* In₂PdRh (#123), initial symmetry P4/mmm, configuration 2: vdW-DF-cx (remark: doubtful: it includes the strain energy of another functional's geometry) energy relative to the P4/mmm (form 1) phase -4.64 meV per atom